{"formula": "amorphous form of InGaZnO₄", "case": "O atom (of those within 4 Å) whose 1s level changes most at an O vacancy (charge 0)", "xc": "LAK with a full core hole on r2SCAN geometries", "remark": "such values missed their lab check; a learned potential made the glass; some sites may ionize in a larger cell; some sites include a lasting rearrangement of the glass", "intensity-weighted mean energy of the O K-edge absorption from 528 to 548 eV, averaged over the 3 sites bonded to 2 gallium and 1 zinc atoms, with 1 eV broadening and calibration to the measured peak of ZnO [eV]": 538.70, "intensity-weighted mean energy of the O K-edge absorption from 528 to 548 eV, averaged over the 6 sites bonded to 1 gallium and 2 zinc atoms, with 1 eV broadening and calibration to the measured peak of ZnO [eV]": 538.59, "intensity-weighted mean energy of the O K-edge absorption from 528 to 548 eV, averaged over the 6 sites bonded to 2 indium and 1 gallium atoms, with 1 eV broadening and calibration to the measured peak of ZnO [eV]": 538.55, "centroid of the O K-edge X-ray absorption spectrum between 528 and 548 eV, broadened by 1 eV, aligned to the experimental peak of ZnO and averaged over the 8 sites where O is coordinated by 2 In, 1 Ga and 1 Zn [eV]": 538.51, "intensity-weighted mean energy of the O K-edge absorption from 528 to 548 eV, averaged over the 3 sites bonded to 2 indium and 2 zinc atoms, with 1 eV broadening and calibration to the measured peak of ZnO [eV]": 538.60, "intensity-weighted mean energy of the O K-edge absorption from 528 to 548 eV, averaged over the 3 sites bonded to 3 indium and 1 gallium atoms, with 1 eV broadening and calibration to the measured peak of ZnO [eV]": 538.36}
{"formula": "wurtzite GaN with B on 6.25% of the cation sites", "case": "stress-free, one quasi-random Ga45B3N48 cell, uniform polarization reversal through the layered hexagonal structure", "xc": "r²SCAN", "remark": "not checked against measurements", "polarisation switching barrier [meV per formula unit]": 451.4, "total energy change on polarization reversal with the dopant configuration frozen [meV per formula unit]": 0.0}
{"formula": "bcc Mo Σ5 (001) twist grain boundary containing C", "case": "one segregated atom for every 0.99 nm² of boundary", "xc": "r²SCAN", "remark": "this method missed its lab check", "lowest segregation energy, referenced to an interstitial site in bulk Mo (negative values favour segregation) [eV]": -2.97}
{"formula": "product complex of the gas-phase abstraction Ir(MeCp)(chd) + O → Ir(cyclo[C(CH2)CHCHCHCH])(chd) + OH", "case": "triplet; chd: 1,3-cyclohexadiene", "xc": "ωB97X-D3(BJ)", "S_rel (298 K, 1 bar, separated reactants as zero) [J/(mol K)]": -118.7, "Ir–O bond length (additional bond between the reactants) [Å]": 1.95, "MBO(Ir–O) for the additional bond between reactants 1 and 2": 0.91, "total Hirshfeld charge of the reactant 1 fragment [e]": 0.35, "fragment spin population of reactant 1": 1.93}
{"formula": "polar Pca2₁ Hf₀.₅Zr₀.₅O₂ containing Mg on 6.25% of cation sites together with compensating O-site vacancies on 3.12% of O sites", "case": "one Hf₁₅Zr₁₅Mg₂O₆₂ quasi-random supercell as a single-domain (001) film, equibiaxial strain of 0%, Voigt axes set with 1 on the long axis and 3 on the polarization vector counted from the fluorite structure", "xc": "r2SCAN+rVV10", "electronic (clamped-ion) part of the piezoelectric coefficient e33 [C m⁻²]": 0.54, "e33^int [C m⁻²]": -1.27, "frozen-ion elastic constant C33 [GPa]": 439}
{"formula": "amorphous HfO2 with 6.7 OH per nm²", "case": "reaction C5H7O2* + H* → Hacac at a full inhibitor layer of acetylacetone (enol) (bound by Hacac + OH* → C5H7O2* + H2O; 3.3 per nm²), 1.19 nm² cell", "xc": "HSE06-D3(BJ)//r2SCAN+rVV10", "remark": "r2SCAN+rVV10 missed its lab check on layers' densities and losses; one patch of a glass that a learned potential made", "energy barrier to reaction [eV]": 1.54, "reaction energy with products adsorbed [eV]": 1.09, "reaction energy including product desorption [eV]": 2.65, "by-product desorption energy [eV]": 1.56}
{"formula": "4H-SiC", "sg": "P6₃mc", "case": "Bᵢ, most stable geometry for each charge state", "xc": "r²SCAN", "remark": "not checked against measurements", "double donor level (2+/+) above Ev [eV]": 1.07, "∂(ε(+2/+1) − E_VBM)/∂P [meV/GPa]": -1, "d[EC − ε(+2/+1)]/dP [meV/GPa]": 3}
{"formula": "bare Co(0001)", "case": "reaction Ru(EtCp)2 → C14H17Ru* + H* (by C-H scission; Ru(EtCp)2 = bis(ethylcyclopentadienyl)ruthenium) at a full inhibitor layer of acetic acid (bound by AcOH → C2H3O2* + ½ H2; 6.8 per nm²), 1.47 nm² cell, gas at 10 Pa", "xc": "transition-state theory on optB88-vdW//r2SCAN+rVV10", "remark": "not checked against measurements; an unconfirmed saddle; assumes that the H is carried off; the inhibitors move aside, over an unknown barrier; with estimated vibrations", "log₁₀ of the net reaction rate per surface site (s⁻¹) at 150 °C, side reactions ignored": -16.0, "log₁₀ of the net reaction rate per surface site (s⁻¹) at 250 °C, side reactions ignored": -13.2, "log₁₀ of the net reaction rate per surface site (s⁻¹) at 350 °C, side reactions ignored": -11.2}